Simulation summary

Formula & Space group & System & Functional & Remark & Relaxation energy in charge state +2, from the equilibrium geometry of charge state +1 [eV] & Huang–Rhys factor on the q = +2 potential energy surface, starting from the q = +1 structure & Effective phonon energy ħΩ in charge state +2, along the +2/+1 configuration coordinate [meV] & Relaxation energy in charge state +1, from the equilibrium geometry of charge state +2 [eV] & Huang–Rhys factor on the q = +1 potential energy surface, starting from the q = +2 structure & Effective phonon energy ħΩ in charge state +1, along the +2/+1 configuration coordinate [meV] \\
\hline
4H-silicon carbide & P63mc, no. 186 & substitutional Cl on the C site paired with a C-on-Si antisite defect, on the hexagonal site of C and the quasi-cubic site of Si, magnetic moment 1 μB at charge +2 and 0 μB at charge +1, metastable configuration at charge +2 & HSE06 hybrid DFT & such values missed their lab check & 0.67 & 10 & 61 & 0.41 & 6.8 & 54 \\